DFT results

Within r2SCAN meta-GGA, BaMo4N6 [Pmm2, #25] is found to have a net magnetic moment of 0.00 μB per atom.